Relaxed structures from a DFT study of interstitial H near the interface of pseudomorphic Al0.5Ga0.5N on GaN(0001)

They can include metastable forms and reference structures, such as a clean host or a free molecule. Learned potentials proposed many of the starting structures, and made any amorphous part.

A periodic cell (Al40Ga120HN160, charge +1), relaxed in r2SCAN:
321
Lattice="12.7344 0 0 0 11.0283 0 0 0 25.6158" pbc="T T T"
N 0.001 1.842 0.73
N 3.182 1.84 0.684
N 6.369 1.842 0.728
N 9.548 1.84 0.682
N 1.59 4.597 0.683
N 4.777 4.599 0.728
N 7.957 4.596 0.683
N 11.143 4.599 0.728
N 3.185 7.356 0.73
N 6.365 7.353 0.683
N 9.552 7.355 0.728
N 12.732 7.354 0.684
N 1.593 10.113 0.731
N 4.773 10.11 0.684
N 7.96 10.113 0.728
N 11.14 10.11 0.684
Ga 1.597 0.925 1.347
Ga 4.771 0.919 1.333
Ga 7.964 0.924 1.346
Ga 11.136 0.919 1.333
Ga 0.005 3.683 1.345
Ga 3.178 3.677 1.333
Ga 6.372 3.682 1.346
Ga 9.545 3.676 1.334
Ga 1.586 6.433 1.334
Ga 4.781 6.439 1.346
Ga 7.953 6.432 1.335
Ga 11.147 6.439 1.346
Ga 3.189 9.196 1.347
Ga 6.362 9.189 1.334
Ga 9.555 9.195 1.346
Ga 12.728 9.19 1.335
N 1.593 0.926 3.307
N 4.775 0.923 3.294
N 7.96 0.924 3.303
N 11.138 0.923 3.294
N 0.001 3.684 3.303
N 3.182 3.682 3.296
N 6.369 3.682 3.304
N 9.548 3.679 3.296
N 1.589 6.436 3.297
N 4.778 6.439 3.304
N 7.957 6.436 3.296
N 11.143 6.439 3.304
N 3.185 9.196 3.307
N 6.366 9.193 3.296
N 9.551 9.195 3.303
N 12.732 9.193 3.3
Ga 3.188 1.846 3.922
Ga 6.368 1.843 3.925
Ga 9.55 1.844 3.928
Ga 12.729 1.845 3.918
Ga 1.592 4.601 3.929
Ga 4.776 4.6 3.925
Ga 7.959 4.6 3.93
Ga 11.14 4.6 3.925
Ga 0 7.355 3.927
Ga 3.183 7.354 3.923
Ga 6.369 7.357 3.929
Ga 9.549 7.356 3.926
Ga 1.591 10.114 3.923
Ga 4.779 10.115 3.925
Ga 7.958 10.113 3.925
Ga 11.14 10.115 3.925
N 6.368 1.844 5.887
N 9.549 1.844 5.889
N 12.726 1.85 5.882
N 3.191 1.85 5.884
N 1.592 4.603 5.892
N 4.777 4.602 5.888
N 7.959 4.601 5.89
N 11.14 4.602 5.888
N -0.001 7.355 5.89
N 3.184 7.354 5.888
N 6.368 7.358 5.891
N 9.549 7.357 5.889
N 1.591 10.118 5.896
N 4.78 10.116 5.887
N 7.958 10.114 5.888
N 11.137 10.116 5.887
Ga 1.591 0.946 6.48
Ga 4.779 0.926 6.512
Ga 7.958 0.924 6.516
Ga 11.138 0.926 6.512
Ga 3.186 3.688 6.514
Ga 6.368 3.681 6.516
Ga 9.549 3.682 6.517
Ga 12.731 3.687 6.514
Ga 1.592 6.44 6.518
Ga 4.778 6.438 6.516
Ga 7.959 6.438 6.518
Ga 11.138 6.438 6.516
Ga 3.194 9.191 6.496
Ga 6.37 9.194 6.516
Ga 9.546 9.194 6.516
Ga 12.723 9.192 6.497
N 4.777 0.924 8.476
N 7.958 0.923 8.479
N 11.14 0.924 8.476
N 1.591 0.966 8.456
N 3.184 3.688 8.478
N 6.366 3.681 8.479
N 9.55 3.681 8.477
N 12.732 3.688 8.48
N 1.591 6.445 8.485
N 4.776 6.441 8.482
N 7.958 6.437 8.479
N 11.14 6.441 8.482
N 3.186 9.201 8.472
N 6.367 9.194 8.478
N 9.55 9.194 8.481
N 12.731 9.202 8.47
Ga 1.592 10.165 8.941
Ga 6.369 1.844 9.109
Ga 9.547 1.845 9.107
Ga 3.198 1.855 9.093
Ga 12.719 1.853 9.095
Ga 1.592 4.603 9.107
Ga 4.778 4.6 9.108
Ga 7.959 4.6 9.108
Ga 11.136 4.6 9.108
Ga 3.189 7.355 9.105
Ga 6.371 7.357 9.11
Ga 9.545 7.356 9.113
Ga 12.727 7.356 9.102
Ga 4.784 10.117 9.103
Ga 7.957 10.114 9.108
Ga 11.135 10.117 9.103
H 1.577 9.016 10.655
N 1.589 9.972 11.037
N 3.182 1.814 11.056
N 6.365 1.839 11.07
N 9.55 1.842 11.065
N 12.732 1.812 11.062
N 1.593 4.594 11.067
N 4.769 4.585 11.07
N 7.96 4.596 11.066
N 11.142 4.585 11.07
N 9.548 7.349 11.075
N 0.001 7.366 11.074
N 3.181 7.361 11.079
N 6.368 7.351 11.069
N 4.803 10.118 11.066
N 7.955 10.112 11.07
N 11.118 10.119 11.066
Ga 4.79 0.921 11.719
Ga 7.959 0.922 11.704
Ga 11.122 0.921 11.719
Ga 1.591 0.979 11.709
Ga -0.001 3.676 11.701
Ga 3.182 3.674 11.712
Ga 6.372 3.676 11.703
Ga 9.543 3.675 11.714
Ga 1.589 6.426 11.726
Ga 4.783 6.42 11.703
Ga 7.956 6.427 11.715
Ga 11.136 6.42 11.704
Ga 6.387 9.184 11.718
Ga 9.528 9.186 11.707
Ga 3.314 9.165 11.778
Ga 12.598 9.164 11.793
N 1.623 0.907 13.629
N 4.746 0.894 13.679
N 7.99 0.933 13.655
N 11.108 0.894 13.68
N 3.149 3.644 13.673
N 0.033 3.681 13.65
N 6.398 3.69 13.654
N 9.518 3.654 13.678
N 1.559 6.409 13.685
N 4.805 6.444 13.654
N 7.927 6.411 13.679
N 11.175 6.444 13.654
N 3.227 9.201 13.687
N 6.337 9.167 13.681
N 9.58 9.204 13.658
N 12.689 9.166 13.711
Al 3.189 1.827 14.265
Ga 6.372 1.838 14.281
Al 9.546 1.837 14.268
Ga 12.728 1.829 14.28
Al 1.591 4.583 14.267
Ga 4.777 4.586 14.279
Al 7.958 4.592 14.266
Ga 11.141 4.587 14.279
Ga 3.188 7.332 14.296
Al 6.368 7.345 14.268
Ga 9.55 7.346 14.282
Al 12.73 7.333 14.283
Ga 1.593 10.094 14.292
Al 4.792 10.111 14.289
Ga 7.959 10.107 14.284
Al 11.124 10.111 14.29
N 0.032 1.846 16.228
N 3.146 1.809 16.152
N 9.517 1.814 16.159
N 6.395 1.851 16.234
N 1.558 4.569 16.156
N 4.802 4.606 16.232
N 7.925 4.571 16.158
N 11.173 4.606 16.232
N 6.332 7.328 16.159
N 12.7 7.326 16.167
N 3.212 7.362 16.241
N 9.58 7.364 16.235
N 1.62 10.12 16.234
N 4.745 10.086 16.17
N 7.988 10.122 16.236
N 11.105 10.087 16.171
Al 1.596 0.915 16.81
Ga 4.767 0.912 16.814
Al 7.962 0.918 16.807
Ga 11.132 0.913 16.816
Al 0.004 3.673 16.804
Ga 3.174 3.664 16.809
Al 6.371 3.675 16.805
Ga 9.541 3.667 16.81
Ga 1.583 6.419 16.817
Al 4.781 6.428 16.809
Ga 7.95 6.423 16.811
Al 11.144 6.428 16.809
Al 3.19 9.187 16.811
Ga 6.361 9.178 16.817
Al 9.551 9.186 16.812
Ga 12.723 9.179 16.817
N 1.626 0.935 18.696
N 7.993 0.936 18.696
N 0.034 3.691 18.693
N 6.401 3.693 18.694
N 4.81 6.449 18.697
N 11.176 6.449 18.697
N 3.217 9.207 18.698
N 9.584 9.206 18.699
N 4.742 0.898 18.766
N 11.11 0.898 18.767
N 3.15 3.652 18.763
N 9.518 3.654 18.764
N 1.559 6.409 18.768
N 7.926 6.411 18.765
N 6.335 9.168 18.768
N 12.702 9.168 18.768
Ga 0.007 1.839 19.343
Al 3.178 1.832 19.341
Ga 6.374 1.84 19.341
Al 9.545 1.833 19.339
Al 1.586 4.587 19.339
Ga 4.782 4.595 19.34
Al 7.953 4.589 19.338
Ga 11.149 4.595 19.341
Al 6.362 7.345 19.34
Al 12.728 7.345 19.341
Ga 3.191 7.352 19.343
Ga 9.557 7.352 19.342
Ga 1.599 10.11 19.344
Al 4.77 10.103 19.34
Ga 7.966 10.111 19.343
Al 11.136 10.103 19.34
N 3.147 1.816 21.229
N 9.515 1.816 21.228
N 1.556 4.572 21.228
N 7.923 4.573 21.227
N 6.331 7.33 21.229
N 12.698 7.33 21.229
N 4.739 10.087 21.229
N 11.107 10.087 21.229
N 0.031 1.854 21.299
N 6.397 1.855 21.298
N 4.805 4.611 21.298
N 11.174 4.611 21.298
N 3.214 7.369 21.299
N 9.581 7.368 21.299
N 1.622 10.126 21.3
N 7.989 10.126 21.299
Al 1.596 0.92 21.872
Ga 4.766 0.912 21.869
Al 7.963 0.921 21.87
Ga 11.133 0.912 21.87
Al 0.004 3.677 21.871
Ga 3.174 3.669 21.87
Al 6.371 3.678 21.869
Ga 9.541 3.67 21.869
Ga 1.582 6.426 21.869
Al 4.779 6.434 21.87
Ga 7.949 6.426 21.869
Al 11.146 6.434 21.87
Al 3.188 9.191 21.871
Ga 6.357 9.183 21.869
Al 9.555 9.191 21.87
Ga 12.724 9.183 21.87
N 1.627 0.94 23.765
N 4.74 0.9 23.827
N 7.994 0.94 23.763
N 11.108 0.9 23.827
N 0.035 3.697 23.764
N 3.149 3.657 23.826
N 6.403 3.697 23.763
N 9.516 3.657 23.826
N 1.557 6.414 23.826
N 7.924 6.413 23.826
N 4.811 6.454 23.763
N 11.178 6.454 23.763
N 3.219 9.211 23.764
N 6.332 9.171 23.826
N 9.586 9.211 23.763
N 12.7 9.171 23.827
Ga 0.004 1.842 24.393
Al 3.18 1.837 24.401
Ga 6.372 1.842 24.391
Al 9.547 1.837 24.4
Al 1.589 4.594 24.4
Ga 4.78 4.598 24.392
Al 7.956 4.594 24.4
Ga 11.147 4.599 24.392
Ga 3.188 7.355 24.392
Al 6.364 7.351 24.4
Ga 9.555 7.355 24.392
Al 12.731 7.351 24.401
Ga 1.596 10.113 24.393
Al 4.772 10.108 24.4
Ga 7.963 10.113 24.391
Al 11.139 10.108 24.401

A periodic cell (Al40Ga120HN160, charge +1), relaxed in r2SCAN:
321
Lattice="12.7344 0 0 0 11.0283 0 0 0 25.6158" pbc="T T T"
N 3.179 1.836 0.682
N 6.366 1.839 0.728
N 9.546 1.837 0.683
N 12.733 1.838 0.728
N 1.587 4.594 0.683
N 4.775 4.596 0.729
N 7.955 4.594 0.682
N 11.141 4.596 0.728
N 3.182 7.353 0.73
N 6.362 7.351 0.684
N 9.549 7.353 0.728
N 12.729 7.351 0.683
N 1.591 10.11 0.729
N 4.771 10.108 0.684
N 7.958 10.11 0.728
N 11.137 10.108 0.682
Ga 1.593 0.922 1.345
Ga 4.767 0.916 1.334
Ga 7.961 0.922 1.347
Ga 11.133 0.916 1.334
Ga 0.001 3.678 1.345
Ga 3.176 3.672 1.332
Ga 6.37 3.678 1.346
Ga 9.542 3.672 1.334
Ga 1.583 6.43 1.334
Ga 4.778 6.436 1.347
Ga 7.951 6.429 1.334
Ga 11.143 6.435 1.345
Ga 3.186 9.193 1.347
Ga 6.359 9.187 1.334
Ga 9.552 9.193 1.347
Ga 12.725 9.188 1.332
N 1.589 0.92 3.303
N 4.77 0.917 3.296
N 7.956 0.918 3.304
N 11.135 0.917 3.296
N 3.178 3.672 3.294
N 6.366 3.675 3.303
N 9.544 3.674 3.296
N 12.73 3.675 3.302
N 1.584 6.431 3.298
N 4.773 6.433 3.306
N 7.952 6.43 3.296
N 11.137 6.432 3.302
N 3.18 9.19 3.306
N 6.361 9.188 3.296
N 9.547 9.19 3.304
N 12.726 9.19 3.294
Ga 3.18 1.836 3.928
Ga 6.363 1.836 3.926
Ga 9.547 1.837 3.93
Ga 12.727 1.836 3.924
Ga 1.587 4.59 3.922
Ga 4.771 4.59 3.921
Ga 7.956 4.594 3.929
Ga 11.136 4.593 3.925
Ga 3.178 7.35 3.923
Ga 6.366 7.352 3.927
Ga 9.544 7.351 3.925
Ga 12.726 7.353 3.922
Ga 1.583 10.109 3.921
Ga 4.774 10.11 3.926
Ga 7.953 10.108 3.927
Ga 11.137 10.11 3.928
N 3.179 1.835 5.89
N 6.362 1.835 5.889
N 9.545 1.836 5.891
N 12.727 1.835 5.887
N 1.585 4.585 5.883
N 4.771 4.587 5.885
N 7.954 4.593 5.891
N 11.136 4.593 5.888
N 3.175 7.348 5.894
N 6.364 7.351 5.889
N 9.543 7.351 5.888
N 12.721 7.354 5.884
N 1.581 10.11 5.884
N 4.772 10.109 5.889
N 7.951 10.106 5.89
N 11.134 10.108 5.89
Ga 1.584 0.92 6.514
Ga 4.771 0.919 6.515
Ga 7.954 0.916 6.518
Ga 11.135 0.918 6.517
Ga 3.179 3.671 6.512
Ga 6.365 3.671 6.516
Ga 9.545 3.673 6.518
Ga 12.724 3.671 6.513
Ga 1.57 6.422 6.482
Ga 4.778 6.423 6.497
Ga 7.955 6.43 6.516
Ga 11.131 6.431 6.513
Ga 3.175 9.199 6.497
Ga 6.362 9.188 6.518
Ga 9.543 9.189 6.517
Ga 12.725 9.192 6.512
N 1.585 0.918 8.479
N 4.769 0.916 8.479
N 7.954 0.914 8.481
N 11.136 0.918 8.478
N 3.18 3.672 8.476
N 6.363 3.672 8.481
N 9.546 3.674 8.479
N 12.726 3.672 8.479
N 1.553 6.413 8.454
N 4.766 6.424 8.471
N 7.951 6.429 8.48
N 11.131 6.432 8.479
N 3.169 9.188 8.471
N 6.355 9.184 8.484
N 9.541 9.189 8.481
N 12.726 9.191 8.476
Ga 3.137 7.326 8.952
Ga 3.178 1.834 9.107
Ga 6.364 1.832 9.108
Ga 9.546 1.837 9.109
Ga 12.724 1.835 9.107
Ga 1.585 4.58 9.093
Ga 4.772 4.583 9.104
Ga 7.957 4.591 9.109
Ga 11.134 4.593 9.108
Ga 6.366 7.345 9.102
Ga 9.541 7.352 9.108
Ga 12.715 7.357 9.093
Ga 1.577 10.112 9.103
Ga 4.768 10.113 9.102
Ga 7.95 10.106 9.112
Ga 11.132 10.112 9.107
H 4.136 7.908 10.694
N 3.294 7.415 11.026
N 3.182 1.835 11.067
N 6.367 1.824 11.07
N 9.55 1.841 11.067
N 12.726 1.853 11.069
N 1.616 4.614 11.058
N 4.782 4.559 11.07
N 7.963 4.596 11.068
N 11.144 4.602 11.07
N 6.357 7.343 11.073
N 0.025 7.367 11.057
N 9.554 7.355 11.07
N 1.56 10.132 11.07
N 4.758 10.1 11.073
N 7.946 10.101 11.075
N 11.136 10.115 11.066
Ga 1.576 0.947 11.707
Ga 4.777 0.924 11.715
Ga 7.964 0.913 11.704
Ga 11.136 0.925 11.714
Ga 3.186 3.661 11.72
Ga 6.389 3.651 11.706
Ga 9.553 3.676 11.713
Ga 12.732 3.685 11.701
Ga 1.537 6.405 11.725
Ga 7.972 6.431 11.714
Ga 11.143 6.437 11.701
Ga 6.364 9.189 11.729
Ga 9.547 9.195 11.704
Ga 12.714 9.204 11.719
Ga 4.865 6.323 11.778
Ga 3.129 9.322 11.779
N 0.04 3.706 13.65
N 11.184 6.458 13.649
N 1.622 0.943 13.656
N 4.745 0.902 13.679
N 7.993 0.938 13.655
N 11.114 0.907 13.678
N 3.157 3.658 13.68
N 6.403 3.693 13.657
N 9.525 3.662 13.677
N 1.582 6.429 13.656
N 4.816 6.441 13.685
N 7.932 6.418 13.678
N 3.208 9.222 13.686
N 6.334 9.172 13.687
N 9.583 9.212 13.655
N 12.703 9.179 13.679
Ga -0.001 1.848 14.28
Al 3.185 1.837 14.271
Ga 6.374 1.837 14.283
Al 9.553 1.842 14.266
Al 1.6 4.594 14.267
Ga 4.784 4.575 14.304
Al 7.965 4.596 14.268
Ga 11.147 4.601 14.277
Al 0.001 7.364 14.267
Ga 3.197 7.36 14.291
Al 6.383 7.357 14.282
Ga 9.558 7.358 14.279
Ga 1.575 10.127 14.304
Al 4.785 10.119 14.283
Ga 7.964 10.113 14.283
Al 11.139 10.116 14.268
N 3.152 1.821 16.161
N 9.519 1.822 16.157
N 0.032 1.861 16.233
N 6.399 1.857 16.235
N 1.563 4.584 16.154
N 4.808 4.611 16.245
N 7.928 4.578 16.159
N 11.175 4.617 16.23
N 6.338 7.335 16.166
N 12.709 7.335 16.154
N 3.217 7.373 16.234
N 9.585 7.372 16.232
N 1.62 10.132 16.245
N 4.745 10.094 16.167
N 7.99 10.128 16.235
N 11.111 10.093 16.158
Al 1.596 0.929 16.811
Ga 4.769 0.919 16.816
Al 7.966 0.924 16.806
Ga 11.135 0.918 16.81
Al 0.006 3.684 16.804
Ga 3.175 3.672 16.817
Al 6.378 3.679 16.811
Ga 9.546 3.674 16.809
Ga 1.586 6.432 16.816
Al 4.785 6.437 16.811
Ga 7.957 6.429 16.814
Al 11.151 6.438 16.803
Al 3.19 9.198 16.812
Ga 6.363 9.189 16.817
Al 9.557 9.195 16.805
Ga 12.724 9.188 16.815
N 1.627 0.943 18.698
N 7.995 0.941 18.695
N 0.037 3.7 18.693
N 6.404 3.698 18.699
N 4.811 6.456 18.698
N 11.18 6.456 18.693
N 3.219 9.212 18.698
N 9.587 9.212 18.695
N 4.744 0.903 18.768
N 11.112 0.903 18.764
N 3.151 3.66 18.767
N 9.521 3.66 18.763
N 1.561 6.417 18.766
N 7.929 6.416 18.766
N 6.336 9.174 18.769
N 12.702 9.173 18.767
Ga 0.007 1.846 19.341
Al 3.179 1.838 19.342
Ga 6.377 1.844 19.343
Al 9.547 1.838 19.338
Al 1.587 4.595 19.341
Ga 4.785 4.601 19.342
Al 7.957 4.594 19.34
Ga 11.152 4.602 19.339
Ga 3.193 7.359 19.344
Al 6.365 7.351 19.341
Ga 9.561 7.359 19.34
Al 12.73 7.351 19.341
Ga 1.599 10.116 19.342
Al 4.772 10.109 19.341
Ga 7.969 10.116 19.341
Al 11.138 10.109 19.339
N 3.148 1.819 21.23
N 9.515 1.819 21.227
N 1.556 4.576 21.229
N 7.924 4.576 21.228
N 6.332 7.333 21.229
N 12.699 7.333 21.229
N 4.739 10.09 21.23
N 11.107 10.09 21.228
N 0.031 1.858 21.298
N 6.398 1.857 21.299
N 4.806 4.614 21.299
N 11.174 4.615 21.297
N 3.215 7.372 21.3
N 9.582 7.372 21.297
N 1.622 10.129 21.299
N 7.99 10.129 21.298
Al 1.595 0.923 21.87
Ga 4.766 0.915 21.87
Al 7.964 0.923 21.87
Ga 11.133 0.915 21.869
Al 0.004 3.68 21.87
Ga 3.174 3.672 21.87
Al 6.372 3.68 21.87
Ga 9.542 3.672 21.869
Ga 1.582 6.429 21.87
Al 4.78 6.437 21.871
Ga 7.95 6.429 21.869
Al 11.147 6.437 21.87
Al 3.188 9.194 21.871
Ga 6.358 9.186 21.87
Al 9.555 9.194 21.87
Ga 12.724 9.187 21.869
N 1.626 0.94 23.763
N 4.74 0.9 23.827
N 7.993 0.94 23.763
N 11.106 0.9 23.825
N 0.034 3.698 23.763
N 3.148 3.657 23.827
N 6.402 3.697 23.763
N 9.515 3.657 23.825
N 1.556 6.414 23.827
N 7.923 6.414 23.826
N 4.81 6.455 23.764
N 11.177 6.455 23.763
N 3.218 9.212 23.764
N 6.331 9.171 23.826
N 9.585 9.212 23.763
N 12.698 9.171 23.826
Ga 0.003 1.841 24.391
Al 3.179 1.837 24.4
Ga 6.371 1.841 24.392
Al 9.546 1.837 24.4
Al 1.587 4.594 24.4
Ga 4.779 4.598 24.392
Al 7.955 4.594 24.4
Ga 11.145 4.598 24.391
Ga 3.187 7.356 24.393
Al 6.363 7.351 24.4
Ga 9.554 7.356 24.392
Al 12.729 7.351 24.4
Ga 1.595 10.113 24.392
Al 4.771 10.108 24.401
Ga 7.963 10.113 24.392
Al 11.137 10.108 24.399

A periodic cell (Al40Ga120HN160, charge +1), relaxed in r2SCAN:
321
Lattice="12.7344 0 0 0 11.0283 0 0 0 25.6158" pbc="T T T"
N 0.001 1.84 0.729
N 3.182 1.838 0.684
N 6.369 1.839 0.727
N 9.549 1.837 0.681
N 1.59 4.596 0.688
N 4.776 4.597 0.731
N 7.957 4.594 0.681
N 11.144 4.597 0.731
N -0.001 7.351 0.688
N 3.184 7.353 0.734
N 6.364 7.351 0.683
N 9.553 7.353 0.729
N 1.593 10.11 0.731
N 4.773 10.108 0.683
N 7.96 10.111 0.726
N 11.141 10.108 0.683
Ga 1.597 0.923 1.343
Ga 4.771 0.917 1.331
Ga 7.964 0.922 1.343
Ga 11.136 0.917 1.331
Ga 0.004 3.679 1.346
Ga 3.179 3.673 1.333
Ga 6.373 3.679 1.343
Ga 9.544 3.673 1.331
Ga 1.586 6.431 1.337
Ga 4.781 6.437 1.346
Ga 7.953 6.43 1.331
Ga 11.146 6.437 1.345
Ga 3.189 9.194 1.346
Ga 6.363 9.188 1.331
Ga 9.554 9.194 1.343
Ga 12.728 9.188 1.333
N 1.593 0.92 3.302
N 4.774 0.918 3.294
N 7.96 0.921 3.301
N 11.139 0.919 3.294
N 0.002 3.677 3.309
N 3.181 3.675 3.301
N 6.369 3.677 3.301
N 9.548 3.675 3.294
N 1.589 6.432 3.314
N 4.776 6.435 3.309
N 7.956 6.431 3.294
N 11.144 6.435 3.309
N 3.186 9.191 3.309
N 6.366 9.19 3.293
N 9.55 9.192 3.301
N 12.731 9.189 3.301
Ga 3.186 1.834 3.926
Ga 6.368 1.838 3.924
Ga 9.549 1.839 3.927
Ga 12.732 1.833 3.922
Ga 1.592 4.588 3.925
Ga 4.778 4.593 3.923
Ga 7.959 4.596 3.927
Ga 11.137 4.593 3.922
Ga 3.188 7.355 3.923
Ga 6.372 7.355 3.926
Ga 9.545 7.354 3.922
Ga 12.728 7.356 3.926
Ga 1.591 10.111 3.923
Ga 4.781 10.112 3.926
Ga 7.957 10.111 3.924
Ga 11.138 10.112 3.925
N 3.184 1.834 5.886
N 6.368 1.839 5.885
N 9.549 1.839 5.887
N 12.733 1.833 5.885
N 1.591 4.592 5.914
N 4.778 4.594 5.886
N 7.959 4.596 5.888
N 11.138 4.594 5.886
N -0.001 7.353 5.915
N 3.182 7.351 5.914
N 6.368 7.355 5.886
N 9.547 7.355 5.884
N 1.591 10.111 5.886
N 4.779 10.109 5.886
N 7.958 10.11 5.886
N 11.138 10.11 5.886
Ga 1.59 6.431 6.432
Ga 1.591 0.921 6.519
Ga 4.781 0.919 6.515
Ga 7.958 0.919 6.519
Ga 11.136 0.92 6.515
Ga 3.2 3.665 6.51
Ga 6.372 3.673 6.519
Ga 9.545 3.674 6.52
Ga 12.717 3.664 6.51
Ga 4.791 6.426 6.512
Ga 7.958 6.432 6.515
Ga 11.124 6.426 6.511
Ga 3.186 9.208 6.512
Ga 6.37 9.192 6.519
Ga 9.546 9.191 6.518
Ga 12.73 9.209 6.511
N 1.591 0.92 8.48
N 4.786 0.921 8.473
N 7.958 0.92 8.479
N 11.131 0.923 8.473
N 3.206 3.654 8.468
N 6.368 3.677 8.479
N 9.549 3.678 8.477
N 12.712 3.655 8.47
N 4.799 6.426 8.472
N 7.958 6.428 8.473
N 11.116 6.427 8.471
N 3.191 9.219 8.472
N 6.369 9.189 8.477
N 9.547 9.189 8.479
N 12.724 9.222 8.469
N 1.593 6.438 8.571
Ga 3.198 1.813 9.117
Ga 6.372 1.841 9.118
Ga 9.544 1.843 9.116
Ga 12.719 1.813 9.119
Ga 1.594 4.437 9.101
Ga 4.785 4.59 9.124
Ga 7.959 4.595 9.116
Ga 11.13 4.59 9.124
Ga 3.305 7.425 9.108
Ga 6.39 7.356 9.117
Ga 9.525 7.355 9.12
Ga 12.606 7.432 9.103
Ga 1.59 10.117 9.124
Ga 4.797 10.127 9.117
Ga 7.957 10.114 9.118
Ga 11.121 10.13 9.117
H 1.572 6.402 9.595
N 1.593 4.599 11.05
N 3.185 1.839 11.067
N 6.364 1.838 11.074
N 9.552 1.84 11.069
N 12.731 1.837 11.073
N 4.772 4.595 11.075
N 7.96 4.598 11.069
N 11.14 4.595 11.074
N 0.003 7.353 11.052
N 3.179 7.351 11.06
N 6.369 7.354 11.068
N 9.547 7.352 11.073
N 1.589 10.108 11.075
N 4.777 10.111 11.068
N 7.956 10.109 11.074
N 11.143 10.111 11.068
Ga 1.592 0.922 11.71
Ga 4.776 0.919 11.721
Ga 7.96 0.921 11.708
Ga 11.137 0.92 11.721
Ga 3.186 3.673 11.721
Ga 6.37 3.676 11.709
Ga 9.545 3.674 11.72
Ga 12.73 3.675 11.71
Ga 4.781 6.432 11.711
Ga 7.956 6.431 11.721
Ga 11.138 6.432 11.711
Ga 3.186 9.197 11.711
Ga 6.367 9.191 11.72
Ga 9.549 9.193 11.709
Ga 12.73 9.195 11.721
Ga 1.59 6.434 11.761
N 1.623 0.938 13.657
N 4.743 0.902 13.681
N 7.99 0.938 13.657
N 11.111 0.902 13.681
N 0.033 3.696 13.655
N 3.15 3.66 13.679
N 6.398 3.696 13.657
N 9.52 3.659 13.681
N 1.56 6.416 13.691
N 7.927 6.416 13.681
N 4.805 6.453 13.656
N 11.175 6.453 13.656
N 3.214 9.208 13.656
N 6.335 9.173 13.681
N 9.582 9.209 13.657
N 12.703 9.171 13.679
Ga 0.001 1.839 14.282
Al 3.184 1.838 14.269
Ga 6.369 1.84 14.282
Al 9.55 1.839 14.268
Al 1.591 4.589 14.276
Ga 4.777 4.596 14.282
Al 7.959 4.596 14.269
Ga 11.143 4.596 14.282
Ga 3.192 7.358 14.29
Al 6.368 7.354 14.269
Ga 9.551 7.355 14.282
Al 12.728 7.356 14.276
Ga 1.593 10.112 14.283
Al 4.776 10.111 14.269
Ga 7.96 10.112 14.281
Al 11.141 10.111 14.269
N 3.15 1.82 16.16
N 9.517 1.819 16.16
N 0.029 1.857 16.235
N 6.396 1.856 16.235
N 1.558 4.577 16.163
N 4.804 4.613 16.235
N 7.926 4.577 16.16
N 11.172 4.613 16.235
N 6.333 7.333 16.16
N 12.701 7.334 16.163
N 3.213 7.37 16.238
N 9.58 7.37 16.235
N 1.621 10.127 16.235
N 4.741 10.091 16.16
N 7.988 10.127 16.235
N 11.11 10.091 16.16
Al 1.596 0.923 16.805
Ga 4.767 0.915 16.81
Al 7.963 0.922 16.805
Ga 11.134 0.915 16.81
Al 0.003 3.679 16.807
Ga 3.176 3.671 16.812
Al 6.372 3.679 16.805
Ga 9.542 3.672 16.81
Ga 1.583 6.429 16.814
Al 4.78 6.436 16.807
Ga 7.95 6.429 16.81
Al 11.146 6.436 16.807
Al 3.188 9.195 16.807
Ga 6.359 9.186 16.81
Al 9.555 9.194 16.805
Ga 12.725 9.187 16.812
N 1.626 0.94 18.697
N 7.993 0.94 18.696
N 0.034 3.697 18.698
N 6.401 3.697 18.696
N 4.81 6.454 18.697
N 11.177 6.454 18.697
N 3.218 9.211 18.698
N 9.585 9.211 18.696
N 4.742 0.901 18.766
N 11.11 0.901 18.766
N 3.151 3.658 18.767
N 9.518 3.658 18.766
N 1.559 6.415 18.768
N 7.926 6.415 18.766
N 6.334 9.172 18.766
N 12.702 9.172 18.767
Ga 0.007 1.843 19.339
Al 3.179 1.836 19.338
Ga 6.374 1.843 19.338
Al 9.546 1.836 19.337
Al 1.587 4.593 19.339
Ga 4.783 4.6 19.34
Al 7.954 4.593 19.337
Ga 11.149 4.6 19.34
Ga 3.191 7.357 19.34
Al 6.362 7.35 19.338
Ga 9.558 7.357 19.339
Al 12.729 7.35 19.339
Ga 1.599 10.115 19.34
Al 4.77 10.107 19.338
Ga 7.966 10.114 19.338
Al 11.137 10.107 19.338
N 3.147 1.818 21.229
N 9.515 1.818 21.228
N 1.556 4.575 21.23
N 7.923 4.575 21.228
N 6.331 7.332 21.229
N 12.699 7.332 21.23
N 4.739 10.089 21.229
N 11.107 10.089 21.229
N 0.031 1.857 21.299
N 6.398 1.857 21.298
N 4.806 4.614 21.299
N 11.174 4.614 21.3
N 3.214 7.371 21.3
N 9.582 7.371 21.299
N 1.623 10.128 21.3
N 7.99 10.128 21.298
Al 1.596 0.922 21.869
Ga 4.766 0.914 21.866
Al 7.963 0.922 21.867
Ga 11.133 0.914 21.866
Al 0.004 3.679 21.869
Ga 3.174 3.672 21.868
Al 6.371 3.679 21.868
Ga 9.541 3.672 21.866
Ga 1.582 6.428 21.869
Al 4.779 6.436 21.869
Ga 7.95 6.429 21.866
Al 11.147 6.436 21.869
Al 3.188 9.193 21.869
Ga 6.358 9.186 21.866
Al 9.555 9.193 21.868
Ga 12.725 9.185 21.868
N 1.627 0.94 23.765
N 4.74 0.899 23.826
N 7.995 0.941 23.762
N 11.108 0.899 23.826
N 0.036 3.698 23.765
N 3.149 3.657 23.828
N 6.402 3.698 23.763
N 9.517 3.657 23.826
N 1.557 6.414 23.829
N 7.924 6.414 23.826
N 4.81 6.455 23.765
N 11.179 6.455 23.765
N 3.219 9.211 23.765
N 6.332 9.171 23.826
N 9.587 9.211 23.763
N 12.7 9.17 23.828
Ga 0.004 1.841 24.39
Al 3.181 1.837 24.398
Ga 6.372 1.841 24.388
Al 9.548 1.837 24.396
Al 1.589 4.594 24.401
Ga 4.78 4.598 24.39
Al 7.956 4.594 24.397
Ga 11.147 4.598 24.39
Ga 3.188 7.355 24.392
Al 6.364 7.351 24.398
Ga 9.555 7.356 24.389
Al 12.732 7.351 24.4
Ga 1.596 10.112 24.391
Al 4.772 10.108 24.398
Ga 7.963 10.113 24.388
Al 11.14 10.108 24.398
